rev-vdW-DF2 predicts that Al substituting for Mo in A15 Mo3Sn in Pm-3n (1 in 24) (remark: doubtful: it includes the strain energy of another functional's geometry) has a substitutional energy of 0.4 eV.

PET-OMat-S (machine-learned potential) gives a (110)-oriented surface of Ba2LuO6W in Fm-3m (slab thickness = 11.7 Å) a surface energy γ of 1.1 J m⁻².

r2SCAN+D3(BJ)-ATM predicts that the (100) surface of ScNb2Si2 in P4/mbm (6.9 Å film) has an electronic density of states near the Fermi level (within about 0.2 eV) of 0.872 states/eV per atom.

r2SCAN+D3(BJ) predicts that BaO in P4/nmm has a volume per atom of 20 A^3/atom.

BEEF-vdW predicts that a (101) film of Au4Rh (~10 Å thick ({531} of the parent cubic lattice)) has a workfunction of 5.5 eV.

r²SCAN predicts that LaNi2SnP in P4/nmm has a volume per atom of 18 A^3/atom.

GGA-PBEsol predicts that a neutral Hf interstitial in HfZrTaS6 in P312 (27-atom cell, from the pure elements) (remark: doubtful: it includes the strain energy of another functional's geometry) has an E_form of -2.3 eV.

HSE predicts that AlFeIrNb in F-43m (remark: doubtful: the run may have ended in a false, metastable or unconverged electronic or spin state) has an electronic density of states near the Fermi level (within about 0.2 eV) of 0.775 states/eV per atom, a spin polarisation in the vicinity of the Fermi level of -16.07 % and a largest single-site spin moment (m_max) of 2.905 μB.